Li1 Mg1 Rb1 Se2 (space group I4̄m2) | PET-OMAD-S (machine-learned potential) | lowest optical phonon at the zone centre (negative if imaginary): 54.92 cm⁻¹